We ran r²SCAN+rVV10 with HSE06 band edges on a triclinic Ca$_{2}$V$_{2}$O$_{7}$ (001)/stannite Ag$_{2}$ZnSnS$_{4}$ (110) stack and found that its valence-band edge of Ca$_{2}$V$_{2}$O$_{7}$ above that of Ag$_{2}$ZnSnS$_{4}$ is -3.06 eV and its conduction-band edge of Ca$_{2}$V$_{2}$O$_{7}$ above that of Ag$_{2}$ZnSnS$_{4}$ is 0.12 eV.
When a rhombohedral CaPtF$_{6}$ (12$\bar{3}$2)/hexagonal BN (0001) stack is calculated with r²SCAN+rVV10 with HSE06 band edges, the valence-band edge of CaPtF$_{6}$ above that of BN is -2.01 eV and the conduction-band edge of CaPtF$_{6}$ above that of BN is -2.88 eV.
We ran r²SCAN with HSE06 band edges on a Zr$_{3}$Cu$_{4}$Si$_{2}$/InGaAs$_{2}$ (110) stack (remark: this method failed its lab check) and found that its φ$_{Bn}$ is -0.29 eV and its φ$_{Bp}$ is 0.80 eV.
When amorphous P0.7Ga0.3O2.2 on GaN is calculated with r²SCAN with hybrid band edges (remark: a learned potential made the glass), the valence band offset (barrier for holes) is 1.928 eV.
We ran r²SCAN+rVV10 on a chalcopyrite MgGeP$_{2}$ (110)/chalcopyrite MgGeAs$_{2}$ (110) stack (remark: not checked against measurements) and found that its valence-band edge of MgGeP$_{2}$ above that of MgGeAs$_{2}$ is -0.45 eV and its conduction-band edge of MgGeP$_{2}$ above that of MgGeAs$_{2}$ is 0.02 eV.
We ran r²SCAN+rVV10 on the cubic RuAl (111)/monoclinic ScAl$_{3}$N$_{4}$ (010) [wurtzite (11-20)] interface and found that its minimum interfacial distance is 1.95 Å and its potential step due to the interface dipole is 1.25 eV.
We ran DFT-r2SCAN on substitutional Se on the Si site at the C54-TiSi$_{2}$(111)/Si(001) interface (incorporated dose: 1.12x10^14 at/cm2) (remark: an idealized interface; this method failed its lab check) and found that its segregation energy from bulk Si is -1.94 eV, its interface segregation energy relative to bulk C54-TiSi$_{2}$ is -0.73 eV, its difference in impurity formation energy, bulk C54-TiSi$_{2}$ minus bulk Si is -1.22 eV and its change in n-type Schottky barrier height (doped − undoped) is 0.02 eV.
When the rhombohedral RbLaO$_{2}$ (10$\bar{1}$4)/tetragonal CuAlS$_{2}$ (110) interface is calculated with r²SCAN+rVV10, the interfacial work of separation is 0.97 J/m2, the minimum interfacial distance is 1.72 Å and the potential step due to the interface dipole is -2.86 eV.
We ran r²SCAN+rVV10 with HSE06 band edges on a cubic CdSe (100)/chalcopyrite CuAlTe$_{2}$ (001) stack, coincidence cell 2 (remark: not checked against measurements) and found that its valence-band edge of CdSe above that of CuAlTe$_{2}$ is -1.01 eV and its conduction-band edge of CdSe above that of CuAlTe$_{2}$ is -1.73 eV.
We ran r²SCAN+rVV10 with HSE06 band edges on the cubic TaN (100)/rhombohedral RbSmSe$_{2}$ (10$\bar{1}$4) interface (remark: this method failed a lab check: a barrier's change between two metals on one substrate; 4f levels left out) and found that its φ$_{Bn}$ is 0.37 eV and its φ$_{Bp}$ is 2.14 eV.
We ran DFT-r2SCAN on B_Si at the abrupt SiO$_{2}$/Si(001) interface (incorporated dose: 1.69x10^14 at/cm2) (remark: energies inside the insulator are largely the cost of charging the slab; an idealized interface; this method failed its lab check) and found that its interstitial energy in the SiO$_{2}$ interior with respect to the main interface site is 2.59 eV and its energy at the O site in bulk SiO$_{2}$ relative to the main interface site is 2.52 eV.
We ran r²SCAN+rVV10 with HSE06 band edges on an orthorhombic P (010)/cubic GaSb (100) stack and found that its valence-band edge of P above that of GaSb is -0.19 eV and its conduction-band edge of P above that of GaSb is -0.41 eV.
We ran r²SCAN+rVV10 on Pd(111) on LaOCl(001) (matlockite structure) (remark: this method failed a lab check: a work of adhesion's change between two substrates) and found that its interfacial work of separation is 0.74 J/m2, its work of adhesion (capped at twice the metal surface energy) is 0.74 J/m2 and its equilibrium wetting angle θ$_{eq}$ is 127 °.
When amorphous SiO$_{2}$/largely crystalline HfO$_{2}$ with a layer of Al-Mg oxide containing 50% Al and 50% Mg at a coverage of 3.6×10¹⁴ cations/cm² is calculated with DFT-r2SCAN (remark: a learned potential made the glass; this method failed its lab check), the V$_{th}$ shift is -0.054 V, the added thickness is 0.902 Å and the energy per cation with respect to the bulk crystalline oxide is 0.301 eV.
When the crystalline NbN/a-HfO$_{2}$ interface, with 2 interfacial O atoms per nm² is calculated with r²SCAN with HSE06 band edges (remark: a learned potential made the glass; doubtful), the φ$_{Bp}$ is 3.449 eV.
When TiSi on diamond(111) is calculated with r²SCAN with HSE06 band edges (remark: this method failed its lab check), the φ$_{Bn}$ is 3.91 eV and the φ$_{Bp}$ is 1.39 eV.
When an orthorhombic Li$_{2}$PdO$_{2}$ (001)/trigonal BaMg$_{2}$Bi$_{2}$ (10$\bar{1}$1) stack is calculated with r²SCAN+rVV10 with HSE06 band edges, the valence-band edge of Li$_{2}$PdO$_{2}$ above that of BaMg$_{2}$Bi$_{2}$ is -2.99 eV and the conduction-band edge of Li$_{2}$PdO$_{2}$ above that of BaMg$_{2}$Bi$_{2}$ is -0.32 eV.
When substitutional Sb on Ge or Si sites at the Si$_{0.5}$Ge$_{0.5}$/Si(110) interface (incorporated dose: 0.6x10^14 at/cm2) is calculated with DFT-r2SCAN (remark: the alloy is an ordered stand-in), the segregation energy from bulk Si is 0.01 eV and the segregation energy from bulk Si$_{0.5}$Ge$_{0.5}$ is 0.04 eV.
When the hexagonal Ti$_{2}$AlC (0001)/cubic MgRh$_{2}$O$_{4}$ (111) interface is calculated with r²SCAN+rVV10 with HSE06 band edges (remark: this method failed a lab check: a barrier's change between two metals on one substrate), the φ$_{Bn}$ is 0.38 eV and the φ$_{Bp}$ is 2.73 eV.
When orthorhombic perovskite-structured YAlO$_{3}$ (100) with a Zn (0001) overlayer is calculated with r²SCAN+rVV10, the interface spacing is 2.40 Å.
We ran DFT-r2SCAN on a ZrSi/ZnSe (110) stack and found that its interface energy is -0.48 J/m2.
We ran r²SCAN+rVV10 on lithiophosphate-structured Li$_{3}$PO$_{4}$ (110) with a Pb (001) overlayer and found that its interface spacing is 2.94 Å.
We ran r²SCAN+rVV10 on the α2-Ti$_{3}$Al (0001)/ε-ZnO$_{2}$H$_{2}$ (010) interface and found that its minimum interfacial distance is 1.88 Å and its potential step due to the interface dipole is 0.49 eV.
When the monoclinic HfZrO$_{4}$ (102)/fcc Ag (111) interface is calculated with r²SCAN+rVV10 (remark: this method missed its lab check), the out-of-plane static ε$_{r}$ of the film is 21.2.
We ran r²SCAN+rVV10 with dielectric-dependent hybrid r²SCAN band edges on a tetragonal InGaAs$_{2}$ (112) [zincblende (110)]/tetragonal AgInSe$_{2}$ (110) stack, coincidence cell 2 (remark: not checked against measurements) and found that its valence-band edge of InGaAs$_{2}$ above that of AgInSe$_{2}$ is 0.60 eV and its conduction-band edge of InGaAs$_{2}$ above that of AgInSe$_{2}$ is 0.15 eV.
When the RhTe$_{2}$/monolayer WSe$_{2}$ contact is calculated with r²SCAN+rVV10 with HSE06 band edges (remark: this method failed a lab check: a barrier's change between two contacts, against spectra), the φ$_{Bn}$ is 1.261 eV and the φ$_{Bp}$ is 0.489 eV.
When the crystalline HfTaN$_{2}$/a-Al$_{2}$O$_{3}$ interface, with 2 interfacial O atoms per nm² is calculated with DFT-r2SCAN (remark: a learned potential made the glass; this method failed its lab check), the effective metal work function is 5.282 eV.
We ran a dielectric-dependent hybrid + spin-orbit coupling on Sr0.5Pb0.5SnO3/Ba0.5Ca0.5ZrO3 on Sr0.5Pb0.5SnO3(001) (remark: this method failed a lab check: barrier for electrons) and found that its conduction-band edge of Ba$_{0.5}$Ca$_{0.5}$ZrO$_{3}$ above that of Sr$_{0.5}$Pb$_{0.5}$SnO$_{3}$ is 1.292 eV.
When a RhSi/O-terminated diamond (110) stack is calculated with r²SCAN with HSE06 band edges (remark: this method failed its lab check), the φ$_{Bn}$ is 2.90 eV and the φ$_{Bp}$ is 2.40 eV.
When zircon-structured ZrSiO$_{4}$ (100) with a NiAl (110) overlayer is calculated with r²SCAN+rVV10 with HSE06 band edges, the φ$_{Bn}$ is 1.80 eV.
When the AlGaN (68.75% Al)/AlGaN (43.75% Al) heterojunction, coherently strained to (0001)-oriented GaN is calculated with HSE06 + spin-orbit coupling, the conduction-band edge of Al$_{0.4375}$Ga$_{0.5625}$N above that of Al$_{0.6875}$Ga$_{0.3125}$N is -0.318 eV, the computed band gap of Al$_{0.6875}$Ga$_{0.3125}$N is 4.447 eV and the computed band gap of Al$_{0.4375}$Ga$_{0.5625}$N is 4.003 eV.
When a tetragonal Ca$_{4}$As$_{2}$O (001)/monoclinic ZrSe$_{3}$ (001) stack is calculated with r²SCAN+rVV10 with HSE06 band edges, the valence-band edge of Ca$_{4}$As$_{2}$O above that of ZrSe$_{3}$ is 0.47 eV and the conduction-band edge of Ca$_{4}$As$_{2}$O above that of ZrSe$_{3}$ is 1.39 eV.